DFT results

Ga2Sb2Te5 (space group R3m) by HSE06 => calculated least direct gap 0.71 eV
Nb-Hg compound Nb₃Hg (space group Pm3̄n) by r2SCAN (remark: the magnetic order is undecided) => largest atomic moment 0.16 μB, magnetisation 0.13 T, size of the spin polarisation at Fermi level 27 %, lead of parallel spins over the best other order 0.8 meV per magnetic atom
Nb-Ni-Ga compound NbNiGa (space group F4̄3m) by r2SCAN+rVV10 => net magnetic moment 0.00 μB/atom
Th-Ag compound Th₂Ag (space group I4/mcm) by isotropic Eliashberg theory in PBEsol => superconducting temperature by isotropic Eliashberg theory 3.1 K; vs measured: superconducting temperature 2.26 K
SnGeSe₂ (space group Pmc2₁) by DD-r2SCANH with spin-orbit coupling => excess of the least direct gap over the band gap by DD-r2SCANH 0.30 eV
Li₂MgIrGe (lithium magnesium iridium germanide) (space group R3m) by PBE => density 6.76 g/cm³, energy above competing phases 14 meV/atom, cohesive energy 3.54 eV/atom, states at Fermi level 0.18 per eV per atom
BaCu3InS4 (space group Ama2) by HSE06 => formation energy -0.92 eV/atom
K₃NaO (potassium sodium oxide) (space group Pm3̄m) by r2SCAN+rVV10 => density 1.55 g/cm³, energy above competing phases 187 meV/atom, cohesive energy 1.94 eV/atom, states at Fermi level 0.04 per eV per atom
SnO (space group Iba2) by optB86b-vdW => calculated band gap of a free layer 2.71 eV
Na2Ca2I3Br3 (space group R3) by BEEF-vdW => volume 36.8 Å³/atom
Na₅SnSb (sodium tin antimonide) (space group R3m) by PBE => net magnetic moment 0.00 μB/atom
LaZnSbO (space group P4/nmm) by HSE06 => calculated band gap 0.59 eV
LiMg2In2 (space group I4/mmm) by r2SCAN, from the optical spectrum => plasma energy of the free electrons 7.62 eV
monoclinic BaBiO3 (space group C2/m) by r2SCAN+rVV10 => formation energy -2.07 eV/atom
NaCl-type lanthanum monoxide by PBEsol with the coupling to phonons => Sommerfeld coefficient γ 3.87 mJ/(mol K²)
Ra2TlBi2 (space group Immm) by r2SCAN+rVV10 => largest atomic moment 0.17 μB, magnetisation 0.00 T, size of the spin polarisation at Fermi level 0.0 %, lead of parallel spins over the best other order -15 meV per magnetic atom